[RPBE//rev-vdW-DF2] cyclo[CCHCH(O)CHCH]* on Mo(321) (remark: the same calculation in rev-vdW-DF2 missed its lab check): energy of formation from H2O(g), CH4(g) and H2(g) = 6.19 eV
[optB88-vdW//rev-vdW-DF2] Ir(C2H4)Cl2 on Ir(111) (remark: the same calculation in rev-vdW-DF2 missed its lab check; some starts fell apart, so it may be short-lived): formation energy relative to Ir(s), CH4(g), HCl(g) and H2(g) = 0.31 eV
[rev-vdW-DF2] SiHF2 on Ru(0001) (remark: this method missed its lab check): energy of formation from HF(g), SiH4(g) and H2(g) = -4.40 eV
[HSE06] chlorine interstitial (Cl_i) in low-density amorphous InGaZnO4, density 5.24 g/cc, at a site where it rests at charge -1 as a chloride ion, with Cl bonded to Zn at 2.47 Å, In at 2.64 Å, In at 2.71 Å, Fermi level at the conduction band minimum, against ½Cl2 (remark: a learned potential made the glass; not checked against measurements; one site in one model): energy of formation for charge state -1 = -1.43 eV
[RPBE//rev-vdW-DF2] CH2CHCH adsorbed on Rh(111) with an O precoverage of 9.9 nm⁻², 1.01 nm² cell (remark: the same calculation in rev-vdW-DF2 missed its lab check on clean surfaces; the layer rearranges into a higher form than its reference, and a lower one may exist; the search may have missed a lower arrangement of the layer): formation energy ΔE_f with respect to gaseous CH4 and H2 = 5.05 eV, coverage-induced change in adsorption energy from the clean surface (positive if weaker) = 1.56 eV
[RPBE//rev-vdW-DF2] SiBr3(ads) on the mixed Si–Ti termination of C54-TiSi2(131) (unit cell edges a < b < c) (remark: the same calculation in rev-vdW-DF2 missed its lab check; some starts fell apart, so it may be short-lived): energy of formation from HBr(g), SiH4(g) and H2(g) = -3.31 eV